DFT results

crystal & case & theory & remark & result \\
\hline
bare Co(0001) slab & Cl atom (in Cl2Ti; bonded to Ti, and to Co of the surface; one of 2 alike) of the adsorbed product of the step TiCl3* → TiCl2* + Cl* (earlier: TiCl4 dissociates at its bond to Cl), adsorbed at an areal density of 1.19/nm² & r2SCAN ΔSCF on r2SCAN+rVV10 geometries & its lab check passed, but had no case like this; the product may have lower forms & Cl 2p3/2 core-level binding energy relative to E$_{F}$ (calibrated against one experimental peak) 198.50 eV \\
bare β-Si$_{3}$N$_{4}$ (10$\bar{1}$0) surface & Cl atom (bonded to Si of the surface) of reacted SiH2Cl2 (split into ClH2Si (on N) and Cl (on Si)), adsorbed at an areal density of 0.76/nm² & r2SCAN ΔSCF on r2SCAN+rVV10 geometries & its lab check passed, but had no case like this; other products may be lower & BE(Cl 2p3/2) relative to E$_{vac}$ of the surface prior to adsorption (single-line experimental calibration) 205.38 eV \\
Si0.5Ge0.5(100)-(2×1), with one Cl on each dimer atom & surface Cl atom (bonded to Si; 1.2 Å below the adsorbate-free surface's top heavy atom) beside intact adsorbed pyridine, coverage 0.82 per nm² & HSE06 ΔSCF on r2SCAN+rVV10 geometries & one random arrangement of the alloy; a bond of the surface opens & BE(Cl 2p3/2) relative to E$_{vac}$ of the surface prior to adsorption (single-line experimental calibration) 203.51 eV \\
(111) face of silicon in which each topmost atom carries one OH & Cl atom (bonded to Hf; one of 4 alike) of intact adsorbed HfCl4, adsorbed at an areal density of 0.87/nm² & PBEsol ΔSCF on r2SCAN+rVV10 geometries & its lab check passed, but had no case like this; an idealized termination & BE(Cl 2p3/2) relative to E$_{vac}$ of the surface prior to adsorption (single-line experimental calibration) 203.28 eV \\
hydroxylated β-Ga2O3(010), with 5.8 terminal OH and 5.8 bridging OH per nm² & Cl atom (in AlCl2; bonded to Al) of the adsorbed product of the step O-H* + AlCl3 → O-AlCl2* + HCl, coverage 0.73 per nm² & PBEsol ΔSCF on r2SCAN+rVV10 geometries & its lab check passed, but had no case like this; the product may have lower forms & BE(Cl 2p3/2) relative to E$_{vac}$ of the surface prior to adsorption (single-line experimental calibration) 203.38 eV \\
bare monoclinic ZrO2(-111) & Cl atom (in Cl2P; bonded to P, and to Zr of the surface; one of 2 alike) of reacted PCl3 (split into Cl2P (on O and Zr) and Cl (on Zr)), coverage 0.75 per nm² & PBEsol ΔSCF on r2SCAN+rVV10 geometries & its lab check passed, but had no case like this; other products may be lower & BE(Cl 2p3/2) relative to E$_{vac}$ of the surface prior to adsorption (single-line experimental calibration) 204.67 eV \\
am-HfO$_{2}$ with a surface OH concentration of 6.7 per nm² & Cl atom (bonded to Si, and to Hf of the surface; one of 2 alike) of intact adsorbed SiMe2Cl2, adsorbed at an areal density of 0.84/nm² & PBEsol ΔSCF on r2SCAN+rVV10 geometries & its lab check passed, but had no case like this; one small patch, and a learned potential made the glass; at best metastable, as a reacted form is lower; a bond of the surface opens & BE(Cl 2p3/2) relative to E$_{vac}$ of the surface prior to adsorption (single-line experimental calibration) 202.93 eV \\
bare Al(111) & Cl atom (bonded to Ta; Cl-Ta 2.37 Å) of intact adsorbed TaCl5, coverage 0.91 per nm² & r2SCAN ΔSCF on r2SCAN+rVV10 geometries & its lab check passed, but had no case like this; a charge-transfer final state, so the main line may lie higher & Cl 2p3/2 core-level binding energy relative to E$_{F}$ (calibrated against one experimental peak) 197.37 eV \\
hydroxylated wurtzite ZnO(10$\bar{1}$0) bearing terminal OH, bridging OH and H$_{2}$O at 3.0, 3.0 and 3.0 per nm² respectively & Cl atom (in BCl2; bonded to B; accepting an H bond from O; one of 2 alike) of the adsorbed product of the step O-H* + BCl3 → O-BCl2* + HCl, adsorbed at an areal density of 0.75/nm² & r2SCAN ΔSCF on r2SCAN+rVV10 geometries & its lab check passed, but had no case like this; the product may have lower forms & BE(Cl 2p3/2) relative to E$_{vac}$ of the surface prior to adsorption (single-line experimental calibration) 203.70 eV \\
silanol-terminated SiO$_{2}$ (α-cristobalite, (101) face) with 4.9 single ≡Si–OH sites per nm² & Cl atom (in Cl3V; bonded to V; accepting an H bond from O; one of 2 alike) of the adsorbed product of the step O-H* + VCl4 → O-VCl3* + HCl, adsorbed at an areal density of 0.61/nm² & r2SCAN ΔSCF on r2SCAN+rVV10 geometries & its lab check passed, but had no case like this; the product may have lower forms & BE(Cl 2p3/2) relative to E$_{vac}$ of the surface prior to adsorption (single-line experimental calibration) 204.60 eV \\
bare Cu(111) slab & Cl atom (bonded to 3 Cu of the surface) of the adsorbed product of the step AlCl3 → AlCl2* + Cl*, adsorbed at an areal density of 1.14/nm² & RPBE ΔSCF on r2SCAN+rVV10 geometries & its lab check passed, but had no case like this; the product may have lower forms & Cl 2p3/2 core-level binding energy relative to E$_{F}$ (calibrated against one experimental peak) 198.37 eV \\
hydroxyl-covered (0001) face of alpha-Al$_{2}$O$_{3}$ bearing 15.3 bridged OH groups per square nanometre & Cl atom (in ClHSi; bonded to Si; accepting an H bond from O) of the adsorbed product of the step O-H* + O-SiHCl2* → (O)2SiHCl* + HCl (earlier: SiHCl3 binds at O-H and loses Cl as HCl), adsorbed at an areal density of 0.73/nm² & r2SCAN ΔSCF on r2SCAN+rVV10 geometries & its lab check passed, but had no case like this; the product may have lower forms & BE(Cl 2p3/2) relative to E$_{vac}$ of the surface prior to adsorption (single-line experimental calibration) 203.06 eV \\
clean MgO(100) & Cl atom (bonded to Si, and to Mg of the surface; Cl-Si 2.29 Å, Cl-surface Mg 2.49 Å; one of 2 alike) of intact adsorbed SiHCl3, adsorbed at an areal density of 0.71/nm² & HSE06 ΔSCF on r2SCAN+rVV10 geometries & its lab check passed, but had no case like this; a bond of the surface opens & BE(Cl 2p3/2) relative to E$_{vac}$ of the surface prior to adsorption (single-line experimental calibration) 203.11 eV \\
bare W(110) slab & Cl atom (bonded to Si) of intact adsorbed Si(nPr)Cl3, adsorbed at an areal density of 0.88/nm² & PBEsol ΔSCF on r2SCAN+rVV10 geometries & its lab check passed, but had no case like this; at best metastable, as a reacted form is lower; a charge-transfer final state, so the main line may lie higher & Cl 2p3/2 core-level binding energy relative to E$_{F}$ (calibrated against one experimental peak) 200.51 eV \\
clean rutile SnO$_{2}$(110) surface & Cl atom (bonded to Sn of the surface) of reacted SiMe3Cl (split into C3H9Si (on O) and Cl (on Sn)), adsorbed at an areal density of 0.78/nm² & HSE06 ΔSCF on r2SCAN+rVV10 geometries & its lab check passed, but had no case like this; other products may be lower & BE(Cl 2p3/2) relative to E$_{vac}$ of the surface prior to adsorption (single-line experimental calibration) 204.34 eV \\